Within a mean-field microkinetic model on r2SCAN+rVV10//rev-vdW-DF2 (worse than guessing on published processes), Ru thermal ALD on Ru(10-11) with Ru(TMM)(CO)3 as the precursor and N2H4 as the co-reactant (doses: 10 Pa for 2 s then 100 Pa for 10 s, with 5 s purges, tmm: trimethylenemethane) (remark: this model missed its lab check; the model has no sink for the precursor's carbon, so any that stays limits growth; no growth of Ru, with solid C favoured; that may be false, as this functional puts deposition too far uphill) is found to have a net number of Ru atoms deposited per unit area per cycle at 200 °C of 0.00 atoms/nm² and a net number of Ru atoms deposited per unit area per cycle at 300 °C of 0.00 atoms/nm².